DFT results

Compound, Space group, Case, Functional, Volume [Å³/atom]
ZrSiSb, #62, -, r2SCAN, 21
Zr2CN, R-3m, -, r2SCAN, 13
Na26Mg26RhBi25, #75, treated as non-magnetic, r2SCAN+rVV10, 28
LiZrNiIn, #216, -, r2SCAN, 16